Simulation summary

According to r²SCAN+rVV10, Rb2PaUS6 (Fm-3m) has a size of the spin moment per uranium atom with spin-orbit interaction included of 1.07 μ_B. According to DFT (r2SCAN), AcFeCoB2 (I-4m2) has a size of the spin moment per iron atom with spin-orbit interaction included of 0.58 μ_B, a size of the spin moment per cobalt atom with spin-orbit interaction included of 0.34 μ_B and a spin contribution to the total magnetic moment with SOC of 0.14 μB per formula unit. According to r²SCAN+rVV10, Tl3PuBr8 (C222) has a size of the spin moment per plutonium atom with spin-orbit interaction included of 3.89 μ_B and a spin contribution to the total magnetic moment with SOC of 3.92 μB per formula unit. According to DFT (r2SCAN), TiTaNb (Fmm2) has a size of the spin moment per titanium atom with spin-orbit interaction included of 0.57 μ_B. According to r²SCAN+rVV10, LiSr2PuSe4 (P2/m) has a size of the spin moment per plutonium atom with spin-orbit interaction included of 4.63 μ_B. According to r²SCAN+U, Li2AcPuO6 (R-3) has a size of the spin moment per plutonium atom with spin-orbit interaction included of 1.14 μ_B. According to DFT (r2SCAN), Sr2AgPtO6 (P2_1/c) has a size of the spin moment per silver atom with spin-orbit interaction included of 0.51 μ_B, a size of the spin moment per platinum atom with spin-orbit interaction included of 0.47 μ_B, a size of the spin moment per oxygen atom with spin-orbit interaction included of 0.25 μ_B and a spin contribution to the total magnetic moment with SOC of 2.75 μB per formula unit. According to DFT (r2SCAN), LaCe3Ac4N8 (R-3m) has a size of the spin moment per cerium atom with spin-orbit interaction included of 0.52 μ_B and a spin contribution to the total magnetic moment with SOC of 1.94 μB per formula unit. At the DFT (r2SCAN) level, SrGaIrO5 (C2/c) shows a size of the spin moment per iridium atom with spin-orbit interaction included of 0.61 μ_B. At the DFT (r2SCAN) level, RhPdPt14 (Amm2) shows a size of the spin moment per rhodium atom with spin-orbit interaction included of 0.78 μ_B, a size of the spin moment per palladium atom with spin-orbit interaction included of 0.24 μ_B, a size of the spin moment per platinum atom with spin-orbit interaction included of 0.18 μ_B and a spin contribution to the total magnetic moment with SOC of 3.40 μB per formula unit. According to r²SCAN+U, Rb3NpF6 (P21/c) has a size of the spin moment per neptunium atom with spin-orbit interaction included of 3.31 μ_B and a spin contribution to the total magnetic moment with SOC of 3.89 μB per formula unit. At the DFT (r2SCAN) level, Hf6FeGe2 (P-62m) shows a size of the spin moment per iron atom with spin-orbit interaction included of 1.91 μ_B and a spin contribution to the total magnetic moment with SOC of 2.51 μB per formula unit. At the DFT (r2SCAN) level, MnRhSn4 (I422) shows a size of the spin moment per manganese atom with spin-orbit interaction included of 3.53 μ_B and a size of the spin moment per rhodium atom with spin-orbit interaction included of 0.30 μ_B. According to r²SCAN+U, HgCrNpO6 (C2/c) has a size of the spin moment per chromium atom with spin-orbit interaction included of 1.68 μ_B, a size of the spin moment per neptunium atom with spin-orbit interaction included of 0.97 μ_B and a spin contribution to the total magnetic moment with SOC of 2.94 μB per formula unit. According to r²SCAN+rVV10, Rb2CePaTe4 (P2/m) has a size of the spin moment per cerium atom with spin-orbit interaction included of 1.14 μ_B, a size of the spin moment per protactinium atom with spin-orbit interaction included of 1.37 μ_B and a spin contribution to the total magnetic moment with SOC of 2.91 μB per formula unit. At the r²SCAN+U level, NaBaFeAmO6 (F-43m) shows a size of the spin moment per iron atom with spin-orbit interaction included of 3.81 μ_B, a size of the spin moment per americium atom with spin-orbit interaction included of 3.31 μ_B and a spin contribution to the total magnetic moment with SOC of 7.86 μB per formula unit.